DFT results

Formula	Symmetry	Theory	Calculated lowest direct bandgap [eV]	experiment
monoclinic O₃W	P2₁/c, no. 14	HSE06@PBE	2.794	smallest direct gap = 3.5 eV (direct optical gap, photoelectrochemical)